First-principles data

| crystal | space group | system | functional | remark | result |
|---|---|---|---|---|---|
| wolframite-type MoMnO4 | - | - | r2SCAN0 | not the ground state | maximum site-projected spin moment 4.547 Bohr magnetons |
| triclinic Zn2SnPbPBi2Sb | P1 | 1 + 1 superlattice | PET-OMat-S (machine-learned potential) | - | θD from the mean sound velocity 167.4 K |
| orthorhombic Ni2ZrHfSi2Ge2 | Pmm2 | 1 + 1 superlattice | HSE | - | cell volume per atom 15.4 Å3/atom |
| Fe2RbSe2 | I4/mmm | - | r²SCAN | - | electronic DOS in a window of about ±0.4 eV centered on the Fermi energy 0.626 states/eV per atom; spin polarisation of the electronic states near the Fermi level -45.66 %; maximum site-projected spin moment 3.092 Bohr magnetons |